According to r2SCAN+rVV10, Ti2PS10 [P21212, orthorhombic] has an incompressibility of 17 GPa.
At the r²SCAN level, TiPdCuGa [F-43m] shows an incompressibility of 163 GPa.
At the r²SCAN level, Ba2Al2Si3 [C2/m] shows an incompressibility of 47 GPa.
According to r2SCAN+U, NiIrO4 (nickel iridium oxide) [P2/c, monoclinic] has an incompressibility of 170 GPa.
According to r²SCAN, Y4Ni3RuSi4 [P-4m2] has an incompressibility of 102 GPa.
According to r²SCAN, Pd4AuSe8 (palladium gold selenide) [F-43m, cubic] has an incompressibility of 59 GPa.
According to r2SCAN+rVV10, OsC3O3I2 [C2/m] has an incompressibility of 11 GPa.
According to r²SCAN, RhSb3 [Im-3] has an incompressibility of 98 GPa. Experimentally, it has a bulk modulus of 95 GPa (skutterudite, powder, 298 K, Birch fit below 10 GPa, B0' fixed at 6, high-pressure XRD).
At the r²SCAN level, ZrMn4Al [F-43m] shows an incompressibility of 51 GPa.
According to r2SCAN+U, orthorhombic CrTmO3 has an incompressibility of 215 GPa.
According to r²SCAN, the Sr-Ag-Zn compound Sr5Ag5Zn2 [C2/m, monoclinic] has an incompressibility of 34 GPa.
According to r²SCAN, BaZrP2O8 [P-3, trigonal] has an incompressibility of 36 GPa.
According to r²SCAN, the Pd-Ag-Sn compound PdAgSn2 [P-3m1, trigonal] has an incompressibility of 85 GPa.
At the r2SCAN+rVV10 level, Ba4SrTe5 [I4/mmm] shows an incompressibility of 33 GPa.
At the r²SCAN level, Sr8In2Ge (strontium indium germanide) [C2/m, monoclinic] shows an incompressibility of 21 GPa.
According to r²SCAN, the Sc-Zn-In compound Sc5ZnIn3 [P63/mcm, hexagonal] has an incompressibility of 72 GPa.